Simulation summary

Within r2SCAN+rVV10 with dielectric-dependent hybrid r2SCAN band edges, the I4̄2d CuInS₂ (110)/F4̄3m GaAs (110) heterojunction is found to have a valence band offset of CuInS₂ with respect to GaAs of -0.35 eV.
Within r2SCAN+rVV10 with HSE06 band edges, P-3m1 La2O2S(01-11) on P21/c ZnAs2(100) is found to have a valence band offset of La₂O₂S with respect to ZnAs₂ of -2.20 eV and a conduction band offset of La₂O₂S with respect to ZnAs₂ of 1.01 eV.
Within HSE06, the I4̄2d CuInS₂ (110)/P4̄m2 InGaP₂ (112) [zincblende (110)] heterojunction, coincidence cell 2 (remark: not checked against measurements) is found to have a valence band offset of CuInS₂ with respect to InGaP₂ of -0.06 eV and a conduction band offset of CuInS₂ with respect to InGaP₂ of -0.66 eV.
the I4̄2d ZnSnSb₂ (101)/P4₂/mnm TiO₂ (110) heterojunction was studied in r2SCAN+rVV10 with HSE06 band edges, where its valence band offset of ZnSnSb₂ with respect to TiO₂ equals 2.98 eV and its conduction band offset of ZnSnSb₂ with respect to TiO₂ equals -0.03 eV.
F-43m BeS(100) on P-1 Ca2V2O7(100) was studied in r2SCAN+rVV10 with HSE06 band edges, where its valence band offset of BeS with respect to Ca₂V₂O₇ equals 2.43 eV and its conduction band offset of BeS with respect to Ca₂V₂O₇ equals 2.00 eV.
Within r2SCAN+rVV10 with HSE06 band edges, the F4̄3m ZnS (100)/Cmc2₁ K₂Se₃ (010) heterojunction is found to have a valence band offset of ZnS with respect to K₂Se₃ of -0.33 eV and a conduction band offset of ZnS with respect to K₂Se₃ of 1.59 eV.
the P4/nmm LiOH (001)/I4/mmm Ba₂ZrS₄ (001) heterojunction was studied in r2SCAN+rVV10 with HSE06 band edges, where its valence band offset of LiOH with respect to Ba₂ZrS₄ equals -2.19 eV and its conduction band offset of LiOH with respect to Ba₂ZrS₄ equals 2.63 eV.
F-43m GaN(100) on R-3m CuInO2(01-12) was studied in r2SCAN+rVV10 with HSE06 band edges, where its valence band offset of GaN with respect to CuInO₂ equals 0.06 eV and its conduction band offset of GaN with respect to CuInO₂ equals 1.38 eV.
the Fm3̄m HfO₂ (110)/Pbcn Rh₂O₃ (001) heterojunction was studied in r2SCAN+rVV10 with HSE06 band edges, where its valence band offset of HfO₂ with respect to Rh₂O₃ equals -1.02 eV and its conduction band offset of HfO₂ with respect to Rh₂O₃ equals 1.85 eV.
Within r2SCAN+rVV10 with HSE06 band edges, the P6₃/m Si₃N₄ (101̄0)/Pnma NdRhO₃ (001) heterojunction (remark: 4f levels left out) is found to have a valence band offset of Si₃N₄ with respect to NdRhO₃ of -0.44 eV and a conduction band offset of Si₃N₄ with respect to NdRhO₃ of 3.09 eV.
Within r2SCAN+rVV10 with HSE06 band edges, the P3₂21 CaIr₂P₂ (0001)/R3̄m RbHoO₂ (0001) heterojunction (remark: 4f levels left out) is found to have a valence band offset of CaIr₂P₂ with respect to RbHoO₂ of 0.53 eV and a conduction band offset of CaIr₂P₂ with respect to RbHoO₂ of -3.86 eV.
the Pna2₁ BeSiN₂ (010)/R3̄m KLaTe₂ (101̄4) heterojunction was studied in r2SCAN+rVV10 with HSE06 band edges, where its valence band offset of BeSiN₂ with respect to KLaTe₂ equals -1.60 eV and its conduction band offset of BeSiN₂ with respect to KLaTe₂ equals 2.94 eV.